DFT results

We ran PBEsol on the band of the bend of OH bonded to Hf and O (the higher in wavenumber of 2 such; one mode per cell) at the reacting site after the step O-HfCl3* + H2O2 → O-HfCl2(OOH)* + HCl (earlier: HfCl4 binds at O-H and loses Cl as HCl) on α-cristobalite SiO2(101) with 4.9 single silanols per nm² (1.6 nm² cell) (remark: not checked against measurements; the product may have lower forms; rough, from few k-points) and found that its IR intensity per cell summed over both in-plane directions is 37 km/mol.